r2SCAN+D3(BJ) predicts that Ba2SeH2 (I4/mmm) has a frequency of the lowest Γ-point optical mode (negative values denote imaginary frequencies) of 74.12 cm-1, an average high-frequency dielectric constant of 4.746, a long-wavelength index of refraction (isotropic average) of 2.179 and a n_e − n_o of -0.005. HSE06+D3(BJ) gives NaGaSTe (P-3m1) (on the lattice of InGaSTe) a frequency of the lowest Γ-point optical mode (negative values denote imaginary frequencies) of -82.27 cm-1.